Calculated properties

isotropic Eliashberg theory in PBEsol gives PdPt7 (Fm-3m) an isotropic Eliashberg Tc of 0.6 K.
isotropic Eliashberg theory in PBEsol gives Pt4Ag4Hg (I4/mmm) an isotropic Eliashberg Tc of 0.0 K.
isotropic Eliashberg theory in PBEsol gives Ti₂TaRe (I4/mmm) an isotropic Eliashberg Tc of 7.0 K.
isotropic Eliashberg theory in PBEsol predicts that Hf₄PdAl (I422) has an isotropic Eliashberg Tc of 5.3 K.